First-principles data

compound & system & functional & remark & result \\
\hline
a free-standing (110) film of 6 cation layers cut from tetragonal (P42/nmc) Hf0.5Zr0.5O2 & indexed on a 3.6 × 3.6 × 5.2 Å cell, Hf and Zr in alternate planes, with 1 × (O replaced by 2 F) on each face per 26 Å² cell & one-shot HSE06 on r2SCAN+rVV10 orbitals and geometries & not checked against measurements; it may have no barrier to the lower form; only metastable & surface energy (mean of both faces, relative to the crystal and free HF and H2O at 0 K) 0.26 J/m2; energy relative to the bulk monoclinic (P21/c) phase and free HF and H2O at 0 K 197.6 meV per cation; energy change from the bare film (per O replaced by 2 F, taking up HF and giving off H2O, negative if favorable) -2.537 eV; change in ionisation energy from the bare film (from the bulk band edge, mean of both faces) 0.42 eV \\
unsupported 3-cation-layer (110) slab cleaved from ferroelectric o-HfO$_2$ (Pca21) & polar along c, both faces bare & r2SCAN+rVV10 & not checked against measurements; it may have no barrier to the lower form; only metastable & surface energy (mean of both faces) 2.27 J/m2; energy relative to the bulk monoclinic (P21/c) phase 1768.3 meV per cation; energy above the lowest structure found for this film 226 meV per cation; magnitude of the difference between its faces' vacuum levels 0.02 eV \\